formula & symmetry & case & theory & remark & electron effective mass [electron masses] \\
\hline
Na$_{6}$BiSbO$_{8}$ & P2, No. 3 & - & PBE & - & 0.43 \\
Na9SbP2 & Immm & - & PBEsol & - & 0.07 \\
GaAl$_{4}$P$_{2}$Sb$_{3}$ & R3m, No. 160 & - & PBE+D3 & doubtful & 0.24 \\
HfSSe & C2/m, No. 12 & atomically thin sheet, 2-layer & GLLB-SC & - & 0.38 \\
hafnium zirconium tin selenide HfZrSn$_{2}$Se$_{8}$ & C2, No. 5 & - & PBE & - & 0.64 \\
InSbSeTe$_{2}$ & R3m, No. 160 & atomically thin sheet, 2-layer & revPBE+D3(BJ) & - & 0.30 \\
WSSe & R3m & - & PBE+D3(BJ) & - & 0.52 \\
LiCuClBr & P3m1, No. 156 & - & PBEsol & - & 0.30 \\
BaCaH$_{4}$Ge$_{2}$O$_{8}$ & I$\bar{4}$, No. 82 & - & WC & - & 0.42 \\
MgBe2PN & C2/m & - & PBEsol & doubtful: the gap is so narrow that the bands may be inverted & 0.29 \\
GeSb$_{2}$Se$_{2}$Te$_{2}$ & R3m, No. 160 & - & LDA & doubtful: the gap is so narrow that the bands may be inverted & 0.12 \\
GeBi$_{2}$Se$_{2}$Te$_{2}$ & R3m, No. 160 & - & rev-vdW-DF2 & - & 0.14 \\
scandium aluminate (ScAlO$_{3}$) & Imma, No. 74 & - & r2SCAN & - & 1.62 \\
ZrNCl & R-3m & sheet, 2 layers & r2SCAN & - & 0.54 \\
ordered W$_{0.5}$Mo$_{0.5}$Se$_{2}$ & C2/m, No. 12 & atomically thin sheet, layer count 1 & r2SCAN+rVV10 & - & 0.43 \\
Bi4PO4Cl & C2/m & - & vdW-DF-C09 & doubtful: the gap is so narrow that the bands may be inverted & 0.14 \\
perovskite magnesium metagermanate & Pnma, No. 62 & - & PBEsol & - & 0.38 \\
germanium monoselenide (GeSe) & - & atomically thin sheet & revPBE & - & 0.20 \\
Ge$_{4}$SnSiN$_{8}$ & I$\bar{4}$, No. 82 & - & RPBE & - & 0.20 \\
α-hafnium nitride chloride & - & atomically thin sheet, 2-layer & optB88-vdW & - & 0.37 \\
Na$_{2}$ZnGeO$_{4}$ & C222$_{1}$, No. 20 & - & PBEsol & - & 0.36 \\
BiAs2SbSe3Te3 & - & sheet & PBEsol & - & 0.10 \\
GeBi$_{2}$Te$_{4}$ & R3m, No. 160 & - & rev-vdW-DF2 & doubtful: the gap is so narrow that the bands may be inverted & 0.12 \\
lutetium niobate (LuNbO$_{4}$) & P2$_{1}$, No. 4 & - & PBE & - & 2.07 \\